r2SCAN with semicore states run on underdense amorphous InGaZnO4 of density 5.24 g/cm³, O atom (bonded to 2 In and 1 Ga at 1.83 to 2.11 Å), no defects, quench #8 (remark: such values missed their lab check; a learned potential made the glass) finished: oxygen-17 quadrupolar coupling C_Q = 4.79 MHz